First-principles data

formula	space group	system	theory	result
AlGeTa	P4/nmm, no. 129	same cell size and shape as MgTaGe	DFT-PBEsol	density of states within about 0.2 eV of the Fermi energy 0.498 states/eV per atom; isotropically averaged Drude plasma energy 4.817 eV; ab-plane unscreened plasma frequency 5.357 eV; free-carrier plasma energy in the c direction 3.494 eV; (ρλ)_avg over directions 13.22 10⁻¹⁶ Ω m²; ρλ perpendicular to the c-axis 11.00 10⁻¹⁶ Ω m²
RhPdZnAl	P4mm	at 3 GPa	N12	density of states within about 0.2 eV of the Fermi energy 0.298 states/eV per atom; avg. Fermi velocity vF 6.993 10⁵ m/s
CNbSnW	P-3m1, no. 164	-	DFT-HSE06	density of states within about 0.2 eV of the Fermi energy 0.440 states/eV per atom
AgBrCl	P21/m	-	rVV10+SOC	density of states within about 0.2 eV of the Fermi energy 0.700 states/eV per atom
B2Ni2Ti	I4/mmm, no. 139	-	DFT-PBEsol	density of states within about 0.2 eV of the Fermi energy 0.571 states/eV per atom; Voigt–Reuss–Hill shear modulus 155.0 GPa; polycrystalline Young's modulus (Hill) 387.8 GPa; elastic tensor component C11 401.9 GPa; elastic tensor component C12 201.1 GPa; elastic tensor component C13 165.1 GPa
AuCaZn3	I4mm, no. 107	-	DFT-HSE06	density of states within about 0.2 eV of the Fermi energy 0.407 states/eV per atom
N3Ta2V	R32, no. 155	same cell size and shape as VW2N3	LDA (VWN)	density of states within about 0.2 eV of the Fermi energy 0.065 states/eV per atom
B4YZr	P6/mmm, no. 191	-	HSE12	density of states within about 0.2 eV of the Fermi energy 0.180 states/eV per atom; Voigt–Reuss–Hill shear modulus 220.2 GPa; polycrystalline Young's modulus (Hill) 490.1 GPa; elastic tensor component C11 521.6 GPa; elastic tensor component C12 37.59 GPa; elastic tensor component C13 88.93 GPa